Calculated properties

According to HSE06, Ga₃In₅P₄As₄ (space group Cm, #8) has an atomic volume of 24.8 A^3/atom.
According to SevenNet-l3i5+D3(BJ) (machine-learned potential), Sc₂SSe₂ (space group R3m, #160) has a formation enthalpy of -1.78 eV per atom.
According to r²SCAN, Na₂O (space group Fd3̄m, #227) (+2% biaxial strain in (111), no Poisson relaxation) has a theoretical band gap of 1.43 eV.
At the PBEsol+DMFT level, FeSbO4 (space group I41md) (+1.2% biaxial strain in the (001) plane) shows a maximum long-time d-shell magnetic moment in the paramagnetic phase of 4.714 μ_B and a largest instantaneous d-shell moment m_inst of 4.740 μ_B.
At the r²SCAN level, eta-Sn₄Au (space group Ccce, #68) (shear strain of +1.8% between the [001] and [100] directions) shows a N(E) within ~0.2 eV of E_F of 0.407 states/eV per atom, a total energy per atom referenced to zero strain of 0.812 meV atom⁻¹ and a τ of 0.553 GPa.
According to r²SCAN, Hg₄CdSe₅ (space group I4̄, #82) has a ρ of 7.364 g/cm³, a mean nearest-neighbour distance of 2.670 Å, a lattice constant a of 9.774 Å, a c-axis lattice parameter of 6.182 Å and an average nearest-neighbor distance at the 4-coordinate Se site of 2.677 Å.
According to GGA-PBEsol, Mo₁₃Al₃ (space group Amm2, #38) has a N(E) within ~0.4 eV of E_F of 0.670 states/eV per atom.
At the r²SCAN level, Zn₃MgSr₄Ge₄ (space group Pmm2, #25) shows an atomic volume of 25.2 A^3/atom.
At the PET-OMAD-S (machine-learned potential) level, VHf2TaSi4 (space group Pmmm) shows a formation enthalpy of -0.39 eV per atom.
According to LDA (VWN), Al₆WTi (space group C2/m, #12) (+1% uniaxial deformation along [100]) has a N(E) within ~0.2 eV of E_F of 0.241 states/eV per atom.
According to HSE06, FeCr₃S₄ (space group I4̄2m, #121) has a theoretical band gap of 0.00 eV.
According to HSE06, Bi₂MnPb₃O₉ (space group P3̄m1, #164) (same cell size and shape as Ba₃MnBi₂O₉) has a N(E) within ~0.4 eV of E_F of 0.074 states/eV per atom, a spin polarisation of the electronic states near the Fermi level of 8.87 % and a maximum local spin moment of 3.156 μ_B.
At the r2SCAN+D4 level, GaHgSSe (space group P6₃mc, #186) (remark: doubtful: it includes the strain energy of another functional's geometry) shows a formation enthalpy of -0.27 eV per atom.
At the HSE06 level, ZrAgNO (space group P4/mmm, #123) (pressure: 5 GPa) shows a theoretical band gap of 0.00 eV.
According to GGA-PBEsol, MoSe2 (space group P42/mnm) has an atomic volume of 20.8 A^3/atom.
At the SevenNet-0 (machine-learned potential) level, Al₂Cu₃Co₂Nb (space group P3m1, #156) shows a formation enthalpy of -0.19 eV per atom.